DFT results

HfNbCoSi2 (hafnium niobium cobalt silicide) in No. 12 by PET-OMat-S (machine-learned potential) => average volume per atom 15 A^3/atom
intermetallic GdPd2Ga3 in No. 191 by DFT (PBEsol) => net magnetization 1.2 μB per atom
bismuth monoiodide in No. 216 by PET-OMat-S (machine-learned potential) (remark: doubtful: it includes the strain energy of another functional's geometry) => E − E(C2/m) 859.0 meV atom⁻¹
LiHf3O6 (lithium hafnium oxide) in No. 8, at the lattice parameters of LiTi3O6 by r2SCAN meta-GGA => N(E) within ~0.2 eV of E_F 0.189 states/eV per atom
Mo2Ti2S3Te5 in P3m1 by rVV10 => average volume per atom 24 A^3/atom
Al2In4NAs5 in No. 156, pressure: 3 GPa by r2SCAN meta-GGA => average volume per atom 23 A^3/atom
ScPd5Ge2 (scandium palladium germanide) in No. 71 by DFT (PBEsol) (remark: doubtful) => lattice constant c 9.967 Å
Sn7Si2C3 in P3m1, at 6 GPa by LAK => N(E) within ~0.4 eV of E_F 0.339 states/eV per atom
intermetallic CoPt4 in No. 139, AFM, alternating (001) planes by DFT (PBEsol) => N(E) within ~0.4 eV of E_F 1.300 states/eV per atom, largest single-site spin moment (m_max) 1.928 Bohr magnetons, energy relative to the ferromagnetically initialized state -45.80 meV per Co atom
Sb2Ga2Se3Te3 in No. 10, +1.8% shear, axes [010] and [100] by DFT-LDA => N(E) within ~0.2 eV of E_F 0.350 states/eV per atom
KHgTlCl6 (potassium mercury thallium chloride) in No. 149 by HSE06 hybrid DFT => formation energy per atom -1.0 eV atom⁻¹
Mn2Ga2S5 in P63/mmc, on the lattice of Co2Ga2S5 by rev-vdW-DF2 => N(E) within ~0.4 eV of E_F 0.486 states/eV per atom, spin polarisation of the electronic states near the Fermi level -1.42 %, largest single-site spin moment (m_max) 3.441 Bohr magnetons
intermetallic Pd6AuCu in No. 123 by EAM (force field) => C44 67.63 GPa, ν_VRH 0.385, longitudinal wave velocity of the polycrystalline aggregate 4.360 km s⁻¹, polycrystalline shear wave velocity 1.889 km s⁻¹, Debye characteristic temperature from elastic data 259.2 K
intermetallic TiTa4Fe5 in No. 123, biaxially strained by -1.2% in the (001) plane by EAM (force field) => average volume per atom 14 A^3/atom
Sn2SSe3 in P-1 by r2SCAN+D3(BJ) (remark: doubtful) => hole effective mass m_h* harmonically averaged over directions 1.134 m0
Mg4Sn4TeSSe6 in Cm, on the lattice of Mg4Zn4TeSSe6 by DFT (PBEsol) => mean nearest-neighbor separation 2.604 Å, average distance from the Sn site to its 4 nearest neighbors 2.829 Å
Cu2Ba2PAs in No. 187 by PET-MAD-S 1.6 (machine-learned potential) => formation energy per atom -0.9 eV atom⁻¹
Cu5Ge in R32 by r2SCAN meta-GGA (remark: without LO-TO splitting) => highest-frequency Γ mode without LO–TO splitting 245 cm^-1
SeTe in No. 12, biaxially strained by -1% in the (001) plane by r2SCAN+rVV10 => N(E) within ~0.2 eV of E_F 0.260 states/eV per atom, mean magnitude of the group velocity on the Fermi surface 8.152 10⁵ m/s
Ag2ZnGeS2Se2 in Fmm2 by DFT (PBEsol) => bulk modulus B 64 GPa
intermetallic Y3CoZn2 in No. 123 by optPBE-vdW => net magnetization 0.1 μB per atom
H4MnAs3NS6 in No. 146, biaxially strained by +1.5% in the (0001) plane by BLYP => largest single-site spin moment (m_max) 4.465 Bohr magnetons
CoPdNi2Si4 (cobalt palladium nickel silicide) in No. 6, under biaxial strain of +3% in the (001) plane, other dimensions fixed by MS-B86bl => N(E) within ~0.2 eV of E_F 0.271 states/eV per atom, strain energy 27.64 meV atom⁻¹, mean in-plane stress σ_∥ (positive = tensile) 11.00 GPa
PtCoNi in P3m1 by DFT (PBEsol) => net magnetization 0.9 μB per atom